{"compound": "tetragonal strontium titanate", "space_group": "I4/mcm, no. 140", "system": "-0.75% (001) biaxial strain", "method": "PBEsol", "a-axis lattice constant [Å]": 5.455, "cell parameter along the c axis [Å]": 7.858, "theoretical density [g/cm^3]": 5.213, "average distance from each atom to its closest neighbor [Å]": 2.079, "shortest bond length from O to its first coordination sphere [Å]": 1.940, "maximum first-shell bond length around oxygen [Å]": 1.964, "lab value": "unstrained SrTiO3 (Pm-3m): density = 5.12 g/cm³ (293 K); unstrained SrTiO3 (tetragonal, I4/mcm): a = 5.51, c = 7.798 Å (below 105 K)"}
{"compound": "MnFe₃", "space_group": "P2/m, no. 10", "method": "PBEsol", "net magnetization [Bohr magnetons per atom]": 1.84}
{"compound": "HfZrSi₂O₈", "space_group": "I4̄m2, no. 119", "system": "under uniaxial strain of +3% in the [001] direction, other dimensions fixed", "method": "PET-OMat-S+D3(BJ) (machine-learned potential)", "strain-induced change in total energy [meV/atom]": 13.22, "applied uniaxial stress (σ > 0 for tension) [GPa]": 12.37}
{"compound": "iron orthosilicate", "space_group": "I4̄2m, no. 121", "method": "LDA", "remark": "not the ground state", "net magnetization [Bohr magnetons per atom]": 1.13}
{"compound": "LaIn₂N₃", "space_group": "P3̄m1, no. 164", "method": "PBEsol", "G_VRH [GPa]": 63.54, "E_Hill [GPa]": 167.2, "single-crystal elastic constant C11 [GPa]": 246.2, "single-crystal elastic constant C12 [GPa]": 110.6, "single-crystal elastic constant C13 [GPa]": 97.12}
{"compound": "Mg₃ZnO₄", "space_group": "Cmmm, no. 65", "method": "PBEsol", "B0 [GPa]": 167}
{"compound": "MgRuPBi", "space_group": "R3m, no. 160", "method": "PBE", "near-Fermi-level density of states (DOS, window half-width ≈ 0.2 eV) [states/eV per atom]": 0.604, "⟨vF⟩ [10⁵ m/s]": 4.767}
{"compound": "TaNb2MoCo8", "space_group": "P3m1", "method": "SevenNet-0 (machine-learned potential)", "ΔHf [eV/atom]": -0.18}